First-principles data

Within r²SCAN, HfTiC2 [P4/nmm] is found to have an a-axis lattice constant of 3.191 angstrom and a cell length c of 8.957 angstrom.
A (101)-oriented surface of IrNi₄Sc₅ [P4/mmm] (9.2 Å film) was studied in r²SCAN+rVV10, where its E_surf equals 2.28 J m⁻².
Within PBEsol, As replacing Te (As_Te) (next to 4 Hg) in Hg₂Mg₃Te₆Zn [P3m1] (1 in 18) (remark: doubtful: the moment doesn't fit the electron count, so bands are partly filled on this k-mesh) is found to have a total spin magnetic moment of the cell of 0.508 μB and a maximum spin magnetic moment on a single atom of 0.047 μB.
A (010)-oriented surface of As₃SnZn₂ [Cc] (12.2 Å film) was studied in HSE06, where its density of states N(E) averaged over approximately EF ± 0.2 eV equals 0.324 states/eV per atom.